Simulation summary

r2SCAN meta-GGA gives YRhB₄ [Pbam] an elastic constant (C44) of 118 GPa, an elastic constant (C55) of 130 GPa and an elastic constant (C66) of 208 GPa. r2SCAN shifted to the HSE06 gap gives Cu₂O(SO₄) [Pnnm] a refractive index at long wavelengths of 1.88, an electronic permittivity of 3.53, a refractive index at 589 nm of 1.98, a birefringence at long wavelengths of 0.297, a birefringence at 589 nm of 0.412 and a Abbe number of 8.5. As measured, Cu2O(SO4) (dolerophanite) has a refractive index of 1.82 (at 589 nm, single value listed). r2SCAN meta-GGA gives LiThAlSi₂ [I-4m2] an absorption of a small sphere in water (400 to 700 nm) of 14 μm²/μm³ and an absorption of a small sphere in water (700 to 1350 nm) of 3.6 μm²/μm³. r2SCAN meta-GGA gives NbVCo3 [P-1] a largest spin moment within a sphere of 1.51 μB. r2SCAN meta-GGA gives Ba₂Ag₃In [Cm] an absorption of a small sphere in water (400 to 700 nm) of 29 μm²/μm³ and an absorption of a small sphere in water (700 to 1350 nm) of 6.1 μm²/μm³. r2SCAN meta-GGA predicts that La₃PdPt₂Sn₃ [P-62m] has a volume of 24 Å³/atom. HSE06 hybrid DFT gives MgSO₄ [Pmn2₁] a theoretical least direct gap of 8.03 eV and a theoretical band gap with spin-orbit coupling of 7.82 eV. r2SCAN meta-GGA predicts that Ni3Pd3Pt [R-3] has a magnetisation of 0.50 T and a spin polarisation at Fermi level of -72 %. r2SCAN meta-GGA gives Rh₄PdPt₈ [C2/m] a mean Bader basin volume (Rh) of 13.5 Å³, a mean Bader basin volume (Pd) of 13.7 Å³ and a mean Bader basin volume (Pt) of 15.7 Å³. r2SCAN meta-GGA predicts that Ba4RuIr2O10 [Cmc21] has a shear modulus of 45.6 GPa, a Young's modulus of 120 GPa, a Poisson ratio of 0.32, a density of 7.83 g/cm³, a hydrostatic bulk modulus of 108 GPa and a universal anisotropy index of 0.09. r2SCAN meta-GGA predicts that TaWMo₂ [Imm2] has an absorption of a small sphere in water (400 to 700 nm) of 10 μm²/μm³ and an absorption of a small sphere in water (700 to 1350 nm) of 4.1 μm²/μm³. r2SCAN meta-GGA gives Mg2Hf2Zr [I4/mmm] a quadrupole coupling size (Hf) of 700 MHz, a highest NQR line (Hf) of 150 MHz, a field gradient Vzz (Zr) of -2.58 ×10²¹ V/m², a field gradient's asymmetry (Zr) of 0.00, a quadrupole coupling size (Zr) of 11.0 MHz and a highest NQR line (Zr) of 3.29 MHz. r2SCAN meta-GGA gives LaPd₄Si₁₂ [Im-3] a mean Bader basin volume (La) of 21.2 Å³, a mean Bader basin volume (Pd) of 19.9 Å³ and a mean Bader basin volume (Si) of 16.1 Å³. r2SCAN meta-GGA gives Ir2NbAl [P4/mmm] a bulk modulus of 266 GPa. r2SCAN+rVV10 predicts that Tl3CeY2Te6 [C2/m] has a distance to the next valence band of its spin of 0.07 eV. r2SCAN meta-GGA predicts that RhPdCuGe [F-43m] has a states at the Fermi level of 0.60 per eV per atom. r2SCAN meta-GGA gives WRh3Al2 [P4/mmm] a shear modulus of 143 GPa, a Young's modulus of 359 GPa, a Poisson ratio of 0.26, a density of 11.1 g/cm³, a hydrostatic bulk modulus of 249 GPa and a universal anisotropy index of 0.18. r2SCAN+U gives MnFe2F6 [P42/mnm] a Neel temperature of 63 K, a mean field temperature of 84 K, a Curie Weiss temperature of -75 K, a magnon bandwidth of 11 meV, a fastest magnon speed of 3.3 km/s and a slowest magnon speed of 2.5 km/s. r2SCAN meta-GGA predicts that PbPu(AsO₄)₂ [C2/m] has an electrons per atom (filled shells, O 2p) of 4.9 and a band centre from the valence band top (filled shells, O 2p) of -3.08 eV. r2SCAN+rVV10 gives Pb4GeTe5 [I4] a mean electron effective mass of 0.26 m_e. r2SCAN meta-GGA gives Cu₇P₁₂S₉Br₇ [P6₃mc] an electron mass (along c) of 0.76 m_e. r2SCAN+U gives Tl₂MoF₅ [C2/c] a field gradient Vzz (Tl) of 5.17 ×10²¹ V/m², a field gradient's asymmetry (Tl) of 0.71, a field gradient Vzz (Mo) of 7.55 ×10²¹ V/m², a field gradient's asymmetry (Mo) of 0.31, a quadrupole coupling size (Mo) of 4.02 MHz and a highest NQR line (Mo) of 1.18 MHz. r2SCAN+U gives NpF3 [P63/mmc] a magnetisation of 0.86 T. r2SCAN shifted to the HSE06 gap predicts that KMnS₂ [C2/c] has a theoretical onset above band gap of 0.04 eV, an onset of direct absorption at 10 per μm of 1.98 eV, a direct absorption at 589 nm of 11 per μm and an efficiency of an ideal solar cell 0.5 μm thick by direct absorption of 28.9 %.